{"formula": "VPtGa(110) slab", "sg": "I4mm, tetragonal", "case": "5.9 Å thick film", "xc": "HSEsol", "calculated band gap [eV]": 0.00}
{"formula": "SnGe6Se2S3Te2", "sg": "Imm2, orthorhombic", "xc": "MS-B86bl", "calculated band gap [eV]": 0.00}